Calculated properties

[scalar-relativistic r2SCAN] neutral He atom interacting with a neutral Lu atom in vacuum, spin-polarized (unrestricted), lowest state found: ⟨S**2⟩ at r = 0.35 Å = 3.77, ⟨S**2⟩ at r = 0.4 Å = 3.77, ⟨S**2⟩ at r = 0.45 Å = 3.77, ⟨S**2⟩ at r = 0.5 Å = 0.84, ⟨S**2⟩ at r = 0.6 Å = 0.80, ⟨S**2⟩ at r = 0.7 Å = 0.79
[scalar-relativistic r2SCAN] neutral Mo atom interacting with a neutral Sn atom in vacuum, spin-polarized (unrestricted), lowest state found: ⟨S**2⟩ at r = 2.4 Å = 6.89
[scalar-relativistic r2SCAN] neutral F atom interacting with a neutral Hg atom in vacuum, spin-polarized (unrestricted), lowest state found: ⟨S**2⟩ at r = 0.6 Å = 0.76, ⟨S**2⟩ at r = 0.7 Å = 0.75, ⟨S**2⟩ at r = 0.8 Å = 0.76, ⟨S**2⟩ at r = 0.9 Å = 0.76, ⟨S**2⟩ at r = 1 Å = 0.75, ⟨S**2⟩ at r = 1.1 Å = 0.75
[scalar-relativistic r2SCAN] an isolated pair of neutral Sc and Nb atoms, lowest electronic state found, spin-unrestricted: ⟨S**2⟩ at r = 1.2 Å = 1.01, ⟨S**2⟩ at r = 1.3 Å = 1.01, ⟨S**2⟩ at r = 1.4 Å = 1.01, ⟨S**2⟩ at r = 1.5 Å = 1.01, ⟨S**2⟩ at r = 1.6 Å = 1.01, ⟨S**2⟩ at r = 1.8 Å = 1.01
[scalar-relativistic r2SCAN] an isolated pair of neutral Ga and Ge atoms, lowest electronic state found, spin-unrestricted: ⟨S**2⟩ at r = 2 Å = 3.75, ⟨S**2⟩ at r = 2.2 Å = 3.75
[scalar-relativistic r2SCAN] neutral In atom interacting with a neutral W atom in vacuum, spin-polarized (unrestricted), lowest state found: ⟨S**2⟩ at r = 1.5 Å = 3.87, ⟨S**2⟩ at r = 1.6 Å = 3.85, ⟨S**2⟩ at r = 1.8 Å = 3.87, ⟨S**2⟩ at r = 2 Å = 8.89, ⟨S**2⟩ at r = 2.2 Å = 8.99, ⟨S**2⟩ at r = 2.4 Å = 8.78
[scalar-relativistic r2SCAN] neutral Zn atom interacting with a neutral Os atom in vacuum, spin-polarized (unrestricted), lowest state found: ⟨S**2⟩ at r = 1.4 Å = 2.02, ⟨S**2⟩ at r = 1.5 Å = 2.02, ⟨S**2⟩ at r = 1.6 Å = 2.02, ⟨S**2⟩ at r = 1.8 Å = 6.05, ⟨S**2⟩ at r = 2 Å = 6.06, ⟨S**2⟩ at r = 2.2 Å = 6.06
[scalar-relativistic r2SCAN] an isolated pair of neutral H and Li atoms, lowest electronic state found, spin-unrestricted: ⟨S**2⟩ at r = 1.2 Å = 0.00
[scalar-relativistic r2SCAN] neutral Se atom interacting with a neutral Hf atom in vacuum, spin-polarized (unrestricted), lowest state found: ⟨S**2⟩ at r = 0.35 Å = 0.00, ⟨S**2⟩ at r = 0.4 Å = 0.00, ⟨S**2⟩ at r = 0.45 Å = 0.00, ⟨S**2⟩ at r = 0.5 Å = 0.00, ⟨S**2⟩ at r = 0.6 Å = 0.00, ⟨S**2⟩ at r = 0.7 Å = 0.00
[scalar-relativistic r2SCAN] neutral Li atom interacting with a neutral As atom in vacuum, spin-polarized (unrestricted), lowest state found: ⟨S**2⟩ at r = 0.35 Å = 0.00, ⟨S**2⟩ at r = 0.4 Å = 0.00, ⟨S**2⟩ at r = 0.45 Å = 0.00, ⟨S**2⟩ at r = 0.5 Å = 0.00, ⟨S**2⟩ at r = 0.6 Å = 0.00, ⟨S**2⟩ at r = 0.7 Å = 0.00
[scalar-relativistic r2SCAN] neutral As atom interacting with a neutral Ru atom in vacuum, spin-polarized (unrestricted), lowest state found: ⟨S**2⟩ at r = 0.7 Å = 0.76, ⟨S**2⟩ at r = 0.8 Å = 3.76, ⟨S**2⟩ at r = 0.9 Å = 3.76, ⟨S**2⟩ at r = 1 Å = 3.76, ⟨S**2⟩ at r = 1.1 Å = 0.75, ⟨S**2⟩ at r = 1.2 Å = 0.75
[scalar-relativistic r2SCAN] neutral Na atom interacting with a neutral P atom in vacuum, spin-polarized (unrestricted), lowest state found: ⟨S**2⟩ at r = 2.4 Å = 2.02
[scalar-relativistic r2SCAN] neutral Cs atom interacting with a neutral Re atom in vacuum, spin-polarized (unrestricted), lowest state found: ⟨S**2⟩ at r = 2.6 Å = 6.07, ⟨S**2⟩ at r = 2.8 Å = 6.08, ⟨S**2⟩ at r = 3 Å = 6.12
[scalar-relativistic r2SCAN] neutral Ti atom interacting with a neutral In atom in vacuum, spin-polarized (unrestricted), lowest state found: ⟨S**2⟩ at r = 0.25 Å = 1.29, ⟨S**2⟩ at r = 0.3 Å = 0.75, ⟨S**2⟩ at r = 0.35 Å = 3.75, ⟨S**2⟩ at r = 0.4 Å = 3.75, ⟨S**2⟩ at r = 0.45 Å = 3.76, ⟨S**2⟩ at r = 0.5 Å = 3.76
[scalar-relativistic r2SCAN] neutral C atom interacting with a neutral La atom in vacuum, spin-polarized (unrestricted), lowest state found: ⟨S**2⟩ at r = 0.15 Å = 3.75, ⟨S**2⟩ at r = 0.2 Å = 3.75, ⟨S**2⟩ at r = 0.25 Å = 3.75, ⟨S**2⟩ at r = 0.3 Å = 0.75, ⟨S**2⟩ at r = 0.35 Å = 0.75, ⟨S**2⟩ at r = 0.4 Å = 0.76
[scalar-relativistic r2SCAN] neutral Cl atom interacting with a neutral Cd atom in vacuum, spin-polarized (unrestricted), lowest state found (remark: the basis may hold a barely bound electron too tightly): ⟨S**2⟩ at r = 0.45 Å = 0.75
[scalar-relativistic r2SCAN] neutral Ru atom interacting with a neutral Os atom in vacuum, spin-polarized (unrestricted), lowest state found: ⟨S**2⟩ at r = 1.5 Å = 2.01, ⟨S**2⟩ at r = 1.6 Å = 2.01, ⟨S**2⟩ at r = 1.8 Å = 2.01, ⟨S**2⟩ at r = 2 Å = 6.04
[scalar-relativistic r2SCAN] an isolated pair of neutral Pd and Xe atoms, lowest electronic state found, spin-unrestricted: ⟨S**2⟩ at r = 0.35 Å = 0.00, ⟨S**2⟩ at r = 0.4 Å = 0.00, ⟨S**2⟩ at r = 0.45 Å = 0.00, ⟨S**2⟩ at r = 0.5 Å = 2.00, ⟨S**2⟩ at r = 0.6 Å = 2.00, ⟨S**2⟩ at r = 0.7 Å = 1.01
[scalar-relativistic r2SCAN] neutral Zn atom interacting with a neutral Tl atom in vacuum, spin-polarized (unrestricted), lowest state found: ⟨S**2⟩ at r = 0.8 Å = 0.76, ⟨S**2⟩ at r = 0.9 Å = 0.76, ⟨S**2⟩ at r = 1 Å = 0.76, ⟨S**2⟩ at r = 1.1 Å = 3.76, ⟨S**2⟩ at r = 1.2 Å = 3.76, ⟨S**2⟩ at r = 1.3 Å = 3.76
[scalar-relativistic r2SCAN] neutral Zn atom interacting with a neutral Br atom in vacuum, spin-polarized (unrestricted), lowest state found: ⟨S**2⟩ at r = 1.2 Å = 0.75, ⟨S**2⟩ at r = 1.3 Å = 0.75, ⟨S**2⟩ at r = 1.4 Å = 0.75, ⟨S**2⟩ at r = 1.5 Å = 0.75, ⟨S**2⟩ at r = 1.6 Å = 0.75, ⟨S**2⟩ at r = 1.8 Å = 0.75
[scalar-relativistic r2SCAN] neutral Kr atom interacting with a neutral Tc atom in vacuum, spin-polarized (unrestricted), lowest state found: ⟨S**2⟩ at r = 0.3 Å = 0.75, ⟨S**2⟩ at r = 0.35 Å = 0.75, ⟨S**2⟩ at r = 0.4 Å = 0.75, ⟨S**2⟩ at r = 0.45 Å = 0.76, ⟨S**2⟩ at r = 0.5 Å = 0.76, ⟨S**2⟩ at r = 0.6 Å = 0.76
[scalar-relativistic r2SCAN] neutral He atom interacting with a neutral Sr atom in vacuum, spin-polarized (unrestricted), lowest state found: ⟨S**2⟩ at r = 3.5 Å = 0.00, ⟨S**2⟩ at r = 3.75 Å = 0.00
[scalar-relativistic r2SCAN] neutral Al atom interacting with a neutral Rb atom in vacuum, spin-polarized (unrestricted), lowest state found: ⟨S**2⟩ at r = 1.1 Å = 2.02, ⟨S**2⟩ at r = 1.2 Å = 2.03, ⟨S**2⟩ at r = 1.3 Å = 2.03, ⟨S**2⟩ at r = 1.4 Å = 2.03, ⟨S**2⟩ at r = 1.5 Å = 2.04, ⟨S**2⟩ at r = 1.6 Å = 2.04
[scalar-relativistic r2SCAN] neutral Ni atom interacting with a neutral I atom in vacuum, spin-polarized (unrestricted), lowest state found: ⟨S**2⟩ at r = 0.7 Å = 0.76, ⟨S**2⟩ at r = 0.8 Å = 0.75, ⟨S**2⟩ at r = 0.9 Å = 0.76, ⟨S**2⟩ at r = 1 Å = 0.76, ⟨S**2⟩ at r = 1.1 Å = 0.76, ⟨S**2⟩ at r = 1.2 Å = 0.75
[scalar-relativistic r2SCAN] an isolated pair of neutral La and Tl atoms, lowest electronic state found, spin-unrestricted: ⟨S**2⟩ at r = 2.6 Å = 6.01, ⟨S**2⟩ at r = 2.8 Å = 6.01
[scalar-relativistic r2SCAN] an isolated pair of neutral Li and Si atoms, lowest electronic state found, spin-unrestricted: ⟨S**2⟩ at r = 2 Å = 3.75
[scalar-relativistic r2SCAN] neutral Zr atom interacting with a neutral Cs atom in vacuum, spin-polarized (unrestricted), lowest state found: ⟨S**2⟩ at r = 2.4 Å = 3.79, ⟨S**2⟩ at r = 2.6 Å = 8.75, ⟨S**2⟩ at r = 2.8 Å = 8.75, ⟨S**2⟩ at r = 3 Å = 3.84
[scalar-relativistic r2SCAN] neutral Na atom interacting with a neutral Lu atom in vacuum, spin-polarized (unrestricted), lowest state found: ⟨S**2⟩ at r = 0.25 Å = 0.00, ⟨S**2⟩ at r = 0.3 Å = 0.00, ⟨S**2⟩ at r = 0.35 Å = 0.00, ⟨S**2⟩ at r = 0.4 Å = 0.00, ⟨S**2⟩ at r = 0.45 Å = 0.00, ⟨S**2⟩ at r = 0.5 Å = 0.00
[scalar-relativistic r2SCAN] neutral N atom interacting with a neutral Br atom in vacuum, spin-polarized (unrestricted), lowest state found: ⟨S**2⟩ at r = 1.5 Å = 2.01, ⟨S**2⟩ at r = 1.6 Å = 2.01
[scalar-relativistic r2SCAN] neutral Ge atom interacting with a neutral Hf atom in vacuum, spin-polarized (unrestricted), lowest state found: ⟨S**2⟩ at r = 1.4 Å = 0.80, ⟨S**2⟩ at r = 1.5 Å = 0.65, ⟨S**2⟩ at r = 1.6 Å = 0.51, ⟨S**2⟩ at r = 1.8 Å = 0.57, ⟨S**2⟩ at r = 2 Å = 0.30, ⟨S**2⟩ at r = 2.2 Å = 0.00
[scalar-relativistic r2SCAN] neutral Ru atom interacting with a neutral Cs atom in vacuum, spin-polarized (unrestricted), lowest state found: ⟨S**2⟩ at r = 0.35 Å = 0.75, ⟨S**2⟩ at r = 0.4 Å = 0.76, ⟨S**2⟩ at r = 0.45 Å = 0.75, ⟨S**2⟩ at r = 0.5 Å = 0.75, ⟨S**2⟩ at r = 0.6 Å = 0.75, ⟨S**2⟩ at r = 0.7 Å = 0.77
[scalar-relativistic r2SCAN] an isolated pair of neutral N and Al atoms, lowest electronic state found, spin-unrestricted: ⟨S**2⟩ at r = 0.7 Å = 0.00, ⟨S**2⟩ at r = 0.8 Å = 0.00, ⟨S**2⟩ at r = 0.9 Å = 0.00, ⟨S**2⟩ at r = 1 Å = 0.00, ⟨S**2⟩ at r = 1.1 Å = 0.45, ⟨S**2⟩ at r = 1.2 Å = 0.64